At the r2SCAN+U level, Eu3MnO6 (R-3) shows a Eu 5d electron count per atom (filled states) of 1.1, a DOS-weighted average of E − E_F over occupied Eu 5d states of -3.97 eV, a Eu 4f electron count per atom (filled states) of 6.4, a DOS-weighted average of E − E_F over occupied Eu 4f states of -0.89 eV, a Mn 3d electron count per atom (filled states) of 4.8 and a DOS-weighted average of E − E_F over occupied Mn 3d states of -5.20 eV.
At the r2SCAN level, tetragonal FeLaGeN (P4/nmm, #129) shows a La 5d electron count per atom (filled states) of 1.6, a DOS-weighted average of E − E_F over occupied La 5d states of -3.14 eV, a La 4f electron count per atom (filled states) of 0.2, a DOS-weighted average of E − E_F over occupied La 4f states of -2.28 eV, a Fe 3d electron count per atom (filled states) of 6.8 and a DOS-weighted average of E − E_F over occupied Fe 3d states of -2.51 eV.
At the r2SCAN+rVV10 level, triclinic C14H10Cl4FeO2S7 (P-1, #2) shows an O 2p electron count per atom (filled states) of 4.0, an O 2p-band center vs. VBM (occupied states) of -5.81 eV, a S 3p electron count per atom (filled states) of 3.7, a S 3p-band center vs. VBM (occupied states) of -4.59 eV, a Cl 3p electron count per atom (filled states) of 5.5 and a Cl 3p-band center vs. VBM (occupied states) of -3.00 eV.
At the r2SCAN level, tetragonal AuCuRb2F6 (I4/mmm, #139) shows a Rb 4p electron count per atom (filled states) of 6.0, a Rb 4p-band center vs. VBM (occupied states) of -9.65 eV, a Cu 3d electron count per atom (filled states) of 9.1, a Cu 3d-band center vs. VBM (occupied states) of -2.25 eV, an Au 5d electron count per atom (filled states) of 9.2 and an Au 5d-band center vs. VBM (occupied states) of -2.97 eV.
At the r2SCAN level, monoclinic InCu3Pd6 (P2_1/m, #11) shows a Pd 4d electron count per atom (filled states) of 9.4, a DOS-weighted average of E − E_F over occupied Pd 4d states of -2.58 eV, a Cu 3d electron count per atom (filled states) of 9.8, a DOS-weighted average of E − E_F over occupied Cu 3d states of -2.03 eV, an In 5s electron count per atom (filled states) of 1.1 and a DOS-weighted average of E − E_F over occupied In 5s states of -6.31 eV.
According to r2SCAN+rVV10, tetragonal GdLaO2Br2 (P4mm, #99) has a Gd 4f electron count per atom (filled states) of 7.1, a Gd 4f-band center vs. VBM (occupied states) of -2.80 eV, an O 2p electron count per atom (filled states) of 4.8, an O 2p-band center vs. VBM (occupied states) of -1.68 eV, a Br 4p electron count per atom (filled states) of 5.4 and a Br 4p-band center vs. VBM (occupied states) of -1.49 eV.
According to r2SCAN, CaNi2Si (Cmcm) has a Ni 3d electron count per atom (filled states) of 9.0, a DOS-weighted average of E − E_F over occupied Ni 3d states of -2.05 eV, a Si 3p electron count per atom (filled states) of 3.5 and a DOS-weighted average of E − E_F over occupied Si 3p states of -3.75 eV.
According to r2SCAN, tetragonal ZnPt3Y2Si4 (P-4m2, #115) has a Si 3p electron count per atom (filled states) of 3.0 and a DOS-weighted average of E − E_F over occupied Si 3p states of -4.14 eV.
According to r2SCAN, tetragonal Co2BaN2 (I4/mcm, #140) has a Ba 5p electron count per atom (filled states) of 6.0, a DOS-weighted average of E − E_F over occupied Ba 5p states of -13.59 eV, a Co 3d electron count per atom (filled states) of 7.6, a DOS-weighted average of E − E_F over occupied Co 3d states of -2.29 eV, a N 2p electron count per atom (filled states) of 4.3 and a DOS-weighted average of E − E_F over occupied N 2p states of -5.23 eV.
At the r2SCAN+rVV10 level, triclinic C14H14N2S3 (P-1, #2) shows a S 3p electron count per atom (filled states) of 4.0 and a S 3p-band center vs. VBM (occupied states) of -2.79 eV.
According to r2SCAN, monoclinic PtY6Se5 (C2/m, #12) has an Y 4d electron count per atom (filled states) of 2.1, a Pt 5d electron count per atom (filled states) of 8.8, a DOS-weighted average of E − E_F over occupied Pt 5d states of -3.76 eV, a Se 4p electron count per atom (filled states) of 4.7 and a DOS-weighted average of E − E_F over occupied Se 4p states of -4.76 eV.
According to r2SCAN, Pt2HfIn (P63/mmc) has a Pt 5d electron count per atom (filled states) of 8.9, a DOS-weighted average of E − E_F over occupied Pt 5d states of -3.68 eV, a Hf 5d electron count per atom (filled states) of 2.8, a DOS-weighted average of E − E_F over occupied Hf 5d states of -2.87 eV, an In 5s electron count per atom (filled states) of 1.1 and a DOS-weighted average of E − E_F over occupied In 5s states of -6.63 eV.